DFT results

Q: What does PET-OMat-S+D3(BJ) (machine-learned potential) give for Be2Cd2HgS5 [R3m]?
A: The B0 is 65 GPa.

Q: What does HSE06+BSE give for rhombohedral CsIF6 [R-3]?
A: The Eb (lowest direct exciton) is 2.217 eV, the EX (lowest bright state) is 2.883 eV and the refractive index n at 589 nm with electron-hole interaction is 1.748.

Q: What does r2SCAN give for triclinic AgZn3InSe5 [P1]?
A: The transverse wave speed cT in a polycrystalline solid is 2.004 km/s and the Debye characteristic temperature from elastic data is 229.7 K.

Task: estimate the mBEEF result for tetragonal Zr8Co2NiPd [P422].
Answer: calculated electronic band gap 0.00 eV

Q: What does r2SCAN give for YZrNb2Ge2 [P4mm]?
A: The formation energy per atom is -0.73 eV/atom.

Q: What does HSE06@PBE give for monoclinic CaMg2Sb2 [C2/m]?
A: The calculated electronic band gap is 1.32 eV.

Q: What does PBEsol+SOC give for tetragonal Hf2Pd3Ag [P4mm] (+1% uniaxial strain parallel to [001])?
A: The DOS within ~0.2 eV of EF is 0.377 states/eV per atom.

Q: What does r2SCAN+rVV10 give for tetragonal Ta4CoSi [I422] (-0.8% uniaxial strain parallel to [110])?
A: The cell volume per atom is 15.5 Å^3/atom.

Task: estimate the HLE16 result for GeSi2 [I-4m2] (+2.4% uniaxial strain along [001], other dimensions held).
Answer: calculated electronic band gap 1.36 eV

Q: What does r2SCAN+D3(BJ) give for trigonal W3MoS5Se3 [P3m1]?
A: The cell volume per atom is 18.9 Å^3/atom.

Q: What does PBEsol give for Ge3SSe2 [C2/m]?
A: The formation energy per atom is -0.25 eV/atom.

Task: estimate the r2SCAN+D3(BJ) result for orthorhombic CsRb2MgBr5 [Immm] ((100) biaxial strain, ε∥ = +1.5%, ε⊥ = 0).
Answer: low-frequency dielectric constant 6.6

Q: What does PET-MAD-S 1.6 (machine-learned potential) give for rhombohedral InBiTe2 [R3m]?
A: The cell volume per atom is 34.8 Å^3/atom.

Task: estimate the PBEsol result for rhombohedral Zr3CN [R-3].
Answer: DOS within ~0.2 eV of EF 0.732 states/eV per atom, isotropic shear modulus μ (Hill approximation) 98.54 GPa, Young's modulus E in the Hill approximation 253.5 GPa, stiffness matrix element C11 324.2 GPa, stiffness matrix element C12 150.4 GPa and stiffness matrix element C13 120.7 GPa

Q: What does HSE06 give for MgZnO2 [P4/mmm]?
A: The highest Γ-point phonon frequency of the simulation cell is 578.4 cm⁻¹.

Task: estimate the PBEsol result for FrBiCl6 [R-3].
Answer: softest optical mode frequency at q = 0 (negative if unstable) 31.15 cm⁻¹

Q: What does PET-OMAD-S (machine-learned potential) give for LaPd4Ag2 [I4/mmm] (remark: without LO-TO splitting)?
A: The maximum zone-center phonon frequency (no LO-TO splitting) is 229 cm⁻¹.

Q: What does r2SCAN give for ZrTa3Cr8 [P-4m2]?
A: The DOS within ~0.4 eV of EF is 0.807 states/eV per atom.

Task: estimate the PBEsol result for monoclinic Zr2CuPdAl2 [C2/m].
Answer: cell volume per atom 16.3 Å^3/atom

Q: What does PBEsol give for RbAuS2 [P4/mbm]?
A: The stiffness matrix element C33 is 112.1 GPa, the stiffness matrix element C44 is 10.27 GPa, the Hill-averaged Poisson ratio is 0.285, the longitudinal wave velocity of the polycrystalline aggregate is 2.825 km/s, the transverse wave speed cT in a polycrystalline solid is 1.550 km/s and the Debye characteristic temperature from elastic data is 173.6 K.

Q: What does optB88-vdW give for Ba2TaO4 [I4/mmm] (at 2 GPa)?
A: The DOS within ~0.2 eV of EF is 0.332 states/eV per atom.

Q: What does HSE06 give for tetragonal CuGa3Sb2Te2 [P-4m2] (lattice fixed to that of CuGa3As2Te2)?
A: The calculated electronic band gap is 1.02 eV.

Q: What does TASK give for monoclinic AgGaSe2O8 [C2/m] (remark: doubtful)?
A: The orientationally averaged effective hole mass (harmonic average) is 4.667 m_0.

Task: estimate the HSE06 result for tetragonal Li3Zn [I4/mmm] (lattice fixed to that of Pd3Zn).
Answer: calculated electronic band gap 0.00 eV

Q: What does PET-OMAD-S (machine-learned potential) give for trigonal VTa4NbC6 [P-3m1]?
A: The isotropic shear modulus μ (Hill approximation) is 161.1 GPa, the Young's modulus E in the Hill approximation is 409.0 GPa, the stiffness matrix element C11 is 501.0 GPa, the stiffness matrix element C12 is 172.3 GPa, the stiffness matrix element C13 is 216.9 GPa and the stiffness matrix element C33 is 447.9 GPa.

Task: estimate the r2SCANh+SOC result for monoclinic CdZn3Hg2S5Se [Cm] (+1.2% isotropic strain within the (001) plane).
Answer: calculated minimum direct energy gap 1.409 eV, energy relative to the unstrained structure 2.359 meV atom⁻¹ and direction-averaged in-plane stress σip (positive for tension) 1.374 GPa

Task: estimate the MACE-MPA-0 (machine-learned potential) result for hexagonal Sr3ZnGa3Si2 [P-62m].
Answer: stiffness matrix element C44 26.18 GPa, Hill-averaged Poisson ratio 0.288, longitudinal wave velocity of the polycrystalline aggregate 3.780 km/s, transverse wave speed cT in a polycrystalline solid 2.062 km/s and Debye characteristic temperature from elastic data 240.2 K

Task: estimate the r2SCAN result for cubic Mg4LaY [F-43m] (-3% isotropic strain within the (110) plane).
Answer: calculated electronic band gap 0.00 eV

Q: What does LDA give for trigonal CsScCdI6 [P312]?
A: The stiffness matrix element C33 is 12.42 GPa, the stiffness matrix element C44 is 5.62 GPa, the Hill-averaged Poisson ratio is 0.364, the longitudinal wave velocity of the polycrystalline aggregate is 2.097 km/s, the transverse wave speed cT in a polycrystalline solid is 0.970 km/s and the Debye characteristic temperature from elastic data is 91.69 K.

Task: estimate the r2SCAN result for Ba3HfSnPbO9 [P3m1] (on the lattice of Ba3HfTiSnO9).
Answer: mean nearest-neighbor separation 2.199 Å and average nearest-neighbor distance at the 6-coordinate Pb site 2.099 Å

Q: What does PBEsol give for tetragonal TiSn5In2O2 [I4/mmm] (remark: doubtful: the cell and its end members may not have kept one structure)?
A: The excess enthalpy over a mechanical mixture of Pm-3m Ti3InO and Pm-3m Sn3InO is 23.43 meV atom⁻¹.

Q: What does HSE06+D3(BJ) give for trigonal ZrSnPtS6 [P3m1] (applied [1-100]–[0001] shear of +2.25%)?
A: The softest optical mode frequency at q = 0 (negative if unstable) is 27.03 cm⁻¹.